r²SCAN with HSE06 band edges gives Cᵢ in beta-Ga₂O₃ (space group C2/m, No. 12) (atoms exchanged with reservoirs of the pure elements) (remark: a lower state may be missing; an unsure finite-size correction; not checked against measurements) a defect formation energy E^f for a mid-gap Fermi level of 2.91 eV and an energetically most favorable charge state, Fermi level halfway between VBM and CBM of 4 e.